Simulation summary

Within r2SCAN+D3(BJ), the Ga$_2$Sr$_5$(001) surface (space group C2/c) (8.1-Å-thick slab) is found to have a WF of 2.70 eV.
Within r2SCAN meta-GGA, the NiScMg(001) surface (space group Cmcm) (9.4-Å-thick slab) is found to have a WF of 3.50 eV.
the GaAu$_4$Hf(100) surface (space group Cmmm) (4.9-Å-thick slab) was studied in TASK, where its WF equals 4.23 eV.
the VLuO$_3$ perovskite(001) surface (5.1-Å-thick slab) was studied in DFT (PBEsol), where its WF equals 3.36 eV.